At the r2SCAN+rVV10//rev-vdW-DF2 level, the elementary step *AlO → *Al + *O on Mo(110) (remark: this method puts whole depositions too far uphill) shows a reaction energy (each species adsorbed separately) of -0.33 eV.
According to RPBE//r2SCAN+rVV10, the reaction H2(g) → H* + H* (dissociative adsorption) at the two atoms of one dimer (bare As and bare As) on bare GaAs (001) slab with a c(4×4)β surface reconstruction (the dimer is the middle one of its block, 1.28 nm² cell) (remark: not checked against measurements; other bonds change too) has a reaction energy (from the separated reactants to the product) of 1.40 eV.
According to RPBE//rev-vdW-DF2, the elementary step AlH2Cl* → AlH2* + Cl* at the Al/Sc-terminated (111) surface of Al3Sc (remark: this method puts whole depositions too far uphill) has a reaction energy (each species adsorbed separately) of -0.11 eV.
At the HSE06-D3(BJ)//r2SCAN+rVV10 level, the etch step (*Ge)(*Si)SiF2 + F(g) → (*Ge)SiF3 + *Si• (F• breaking the Si-Si back bond; once the site has reacted with 1 F2) on Si0.5Ge0.5(100)-(2×1) surface, each dimer atom capped by one F (at a site where one Si atom starts bonded to F at 1.59, F at 1.59, Si at 2.34, Ge at 2.38 Å, 1.22 nm² cell) (remark: not checked against measurements; one random arrangement of the alloy; the path was followed in a higher electronic state) shows a reaction energy (from the separated reactants to the product) of -3.80 eV.
At the rev-vdW-DF2 level, the reaction CH3* → CH2* + H* on Rh(111) precovered with 7.9 CH3 per nm² (1.01 nm² cell) (remark: not checked against measurements; the layer rearranges into a higher form than its reference, and a lower one may exist; the search may have missed a lower arrangement of the layer) shows a reaction energy (each species adsorbed separately) of 0.18 eV.
According to RPBE//rev-vdW-DF2, the reaction CH2CN(CH2)CH2* → CH2CNCH2* + CH2* on Si-terminated NiSi2(111) (remark: not checked against measurements) has a reaction energy (each species adsorbed separately) of 0.64 eV.
At the RPBE//rev-vdW-DF2 level, the loss of one H atom from adsorbed CH3CH2C to the Ir(211) surface, leaving CH3CHC* and H* (remark: not checked against measurements) shows a reaction energy (each species adsorbed separately) of -0.15 eV.
At the r2SCAN+rVV10//rev-vdW-DF2 level, the splitting of AlH(CH3)* into AlH* and CH3* on the Al3Ti(110) surface with aluminum as the outermost layer (remark: this method puts whole depositions too far uphill) shows a reaction energy (each species adsorbed separately) of 0.63 eV.
At the HSE06-D3(BJ)//r2SCAN+rVV10 level, the reaction O-H* + HfCp(NMe2)3 → O-Hf(C5H5)(NMe2)2* + HNMe2 (HfCp(NMe2)3 = (cyclopentadienyl)tris(dimethylamido)hafnium) at a full inhibitor layer of benzotriazole (bound by benzotriazole + OH* → C6H4N3* + H2O; 2.1 per nm²), less one molecule per cell, on a-SiO2 slab with 4.1 surface OH per nm² (1.45 nm² cell) (remark: not checked against measurements; one patch of a glass that a learned potential made; the reference layer relaxed to a lower form; the slab has a lower form) shows a reaction energy (from the separated reactants to the adsorbed products) of -1.61 eV and a reaction energy (from the separated reactants to the separated products) of -1.46 eV.
At the r2SCAN+rVV10//rev-vdW-DF2 level, the reaction Ta(N(CH3)2)2(NH2)* → Ta(N(CH3)2)2(NH)* + H* on N-terminated ε-TaN(10-11) (remark: this method puts whole depositions too far uphill) shows a reaction energy (each species adsorbed separately) of -1.81 eV.
According to r2SCAN+rVV10, the reaction Br* + H* → HBr(g) (recombinative desorption) at two neighbouring rebonded atoms at a step's foot (Si-Br and Si-H) on stepped Si(001)-(2×1) with rebonded SB steps, Cl-terminated except at the reaction site (4.73 nm² cell) (remark: not checked against measurements) has a reaction energy (to the separated products) of 3.21 eV, a reaction energy (to the adsorbed products, before desorption) of 2.87 eV and a desorption energy of the gaseous product of 0.34 eV.
At the rev-vdW-DF2 level, the reaction CH2C* → CH2* + C* on Si-terminated IrSi(011) (axes b < a < c) (remark: not checked against measurements) shows a reaction energy (each species adsorbed separately) of 1.13 eV.
At the rev-vdW-DF2 level, the elementary step Al(CH3CH(CH2)CH3)F2* ⟶ AlF2* + CH3CH(CH2)CH3* on Al/Co-terminated CoAl(110) (remark: this method puts whole depositions too far uphill) shows a reaction energy (each species adsorbed separately) of -0.18 eV.
According to r2SCAN+rVV10//rev-vdW-DF2, the reaction Ti(NH3)F* → Ti(NH2)F* + H* on N/Ti-terminated TiN(100) (remark: this method puts whole depositions too far uphill) has a reaction energy (each species adsorbed separately) of -1.12 eV.
At the optB88-vdW//rev-vdW-DF2 level, the reaction NH3* → NH2* + H* on Mo/N-terminated β-Mo2N(001) (remark: not checked against measurements; the program warned about an electronic state) shows a reaction energy (each species adsorbed separately) of -0.20 eV.
At the optB88-vdW//rev-vdW-DF2 level, the reaction SiCl3N(CH3)2* → N(CH3)2* + SiCl3* on Si/Ti-terminated C54-TiSi2(131) (axes a < b < c) (remark: not checked against measurements) shows a reaction energy (each species adsorbed separately) of -1.45 eV.
At the rev-vdW-DF2 level, the reaction CHC* + O* → C2* + OH* on the Pt(111) surface (remark: not checked against measurements) shows a reaction energy (each species adsorbed separately) of 0.86 eV.
At the rev-vdW-DF2 level, the reaction Al(CH3CH(CH2)CH3)2Cl* → Al(CH3CH(CH2)CH3)2* + Cl* on Al/Rh-terminated RhAl(110) (remark: this method puts whole depositions too far uphill; an adsorbate has partly split) shows a reaction energy (each species adsorbed separately) of -0.04 eV.
At the optB88-vdW//r2SCAN+rVV10 level, the reaction Hf(NMe2)4 → HfC8H24N4(H)* (in which the surface's O-H bond parts, with what it took from the surface in brackets; Hf(NMe2)4 = tetrakis(dimethylamido)hafnium) at a full inhibitor layer of (dimethylamino)trimethylsilane (bound by SiMe3(NMe2) + H* → SiC3H9* + C2H7N; 2.5 per nm²) on a-HfO2 slab with 6.7 surface OH per nm² (1.19 nm² cell) (remark: not checked against measurements; a product has no bond to the surface, and might desorb; one patch of a glass that a learned potential made) shows a reaction energy (from the separated reactants to the adsorbed products) of -1.09 eV.
At the r2SCAN on r2SCAN+rVV10 geometries level, the reaction Si-O + H2O → Si-OH + H-O of one molecule with one Si-O bond in a-Zn2SiO4 (mean over 3 typical bonds) (remark: the same calculation in r2SCAN+rVV10 missed its lab check on reaction energies; a learned potential made the glass; the search is unsure in glasses with a metal; at some sites the attacked bond doesn't fully break; at some sites it includes a lasting rearrangement of the glass) shows a reaction energy (from the free gas and the empty glass, negative if favourable) of 0.64 eV.
At the rev-vdW-DF2 on r2SCAN+rVV10 geometries level, the reaction P=O + H2O → P(OH)-OH of one molecule with one P=O bond in B- and P-doped silica glass with B:P:Si = 3:2:14 (simulated as Si28B6P4O75) (mean over 3 typical bonds) (remark: the same calculation in r2SCAN+rVV10 missed its lab check on reaction energies; the glass is a bond-switching model) shows a reaction energy (from the free gas and the empty glass, negative if favourable) of -0.02 eV.
According to optB88-vdW//rev-vdW-DF2, the elementary step TiHF3* + H* ⟶ TiF3* + H2* on Al-terminated γ-phase TiAl(110) (remark: this method puts whole depositions too far uphill) has a reaction energy (each species adsorbed separately) of 1.17 eV.
At the r2SCAN+rVV10 level, the reaction PH3 → PH2* + H* (with the H going to the surface's N or O, opening one of the surface's Si-N bonds) on amorphous Si2N2O functionalized with NH2 at 1.7/nm², OH at 3.4/nm² and NH at 3.4/nm² (1.18 nm² cell) (remark: not checked against measurements; its edge-sharing tetrahedra may be unusually reactive; one patch of a glass that a learned potential made; the slab has a lower form) shows a reaction energy (from the separated reactants to the adsorbed products) of 0.18 eV.
At the rev-vdW-DF2//r2SCAN+rVV10 level, the reaction C4H12NSi* + H2O → C4H13NOSi + H* at a full inhibitor layer of bis(dimethylamino)dimethylsilane (bound by SiMe2(NMe2)2 + H* → SiC4H12N* + C2H7N; 1.8 per nm²) on amorphous Al2O3 with 7.2 OH per nm² (1.11 nm² cell) (remark: r2SCAN+rVV10 missed its lab check on layers' densities and losses; one patch of a glass that a learned potential made; the slab has a lower form) shows a reaction energy (from the separated reactants to the adsorbed products) of 0.42 eV, a reaction energy (from the separated reactants to the separated products) of 1.11 eV, a reaction energy (from the separated reactants to the separated products, with the surface annealed) of 0.93 eV and a desorption energy of the gaseous product of 0.69 eV.
According to rev-vdW-DF2, the reaction RuF5* + Zn* → RuF4* + ZnF* on the Ru(0001) surface (remark: this method puts whole depositions too far uphill) has a reaction energy (each species adsorbed separately) of -0.47 eV.
According to rev-vdW-DF2//r2SCAN+rVV10, the reaction N-H* + Ru(EtCp)2 → N-Ru(EtCp)* + EtCpH (Ru(EtCp)2 = bis(ethylcyclopentadienyl)ruthenium) at a full inhibitor layer of butyltrihydroxysilane (bound by Si(nBu)(OH)3 + NH2* → SiC4H11O3* + NH3; 3.4 per nm²), less one molecule per cell, on amorphous Si3N4 film surface with NH2 and NH site densities of 4.3 and 4.3 nm⁻², respectively (1.16 nm² cell) (remark: not checked against measurements; its edge-sharing tetrahedra may be unusually reactive; one patch of a glass that a learned potential made; the reference layer relaxed to a lower form; the separated products may be too high; the slab has a lower form) has a reaction energy (from the separated reactants to the separated products) of 2.31 eV.
According to optB88-vdW//rev-vdW-DF2, the reaction Ru(EtCp)* → Ru(cyclo[C(CHCH3)CHCHCHCH])* + H* on Al-terminated RuAl(100) (remark: this method puts whole depositions too far uphill) has a reaction energy (each species adsorbed separately) of 0.56 eV.
According to RPBE//rev-vdW-DF2, the reaction SiC* → C* + Si* on Si-terminated CoSi2(111) (remark: not checked against measurements; the surface itself rearranges) has a reaction energy (each species adsorbed separately) of 0.38 eV.
According to rev-vdW-DF2, breakdown of CHNH2 already adsorbed on copper (111) into NH2* and CH* (remark: not checked against measurements) has a reaction energy (each species adsorbed separately) of 0.47 eV.
At the HSE06-D3(BJ)//r2SCAN+rVV10 level, the ligand transfer F* + SiCl4 → Cl* + SiFCl3, which hands Cl to the added Al atom (originally bonded to 5 F; already with 2 Cl in place of as many F) on α-AlF3(01-12) + 1 AlF3 (1.92 nm² cell) (remark: not checked against measurements; other bonds change too; the product has a lower form) shows a reaction energy (from the separated reactants to the separated products) of 0.55 eV and a desorption energy of the gaseous product of 1.24 eV.
According to ωB97M-V//r2SCAN+rVV10, the reaction Mo(CO)6 → MoC6O6* (in which its C bonds to the surface's O) on hydroxylated m-ZrO2(-111) surface (4.5 bridging OH/nm²) (1.33 nm² cell) (remark: not checked against measurements) has a reaction energy (from the separated reactants to the adsorbed products) of -0.42 eV.
At the rev-vdW-DF2 level, C2H5_ad → CH3CH_ad + H_ad on RhSi(011) (MnP-type, Si-terminated, axes b < a < c) (remark: not checked against measurements) shows a reaction energy (each species adsorbed separately) of 0.71 eV.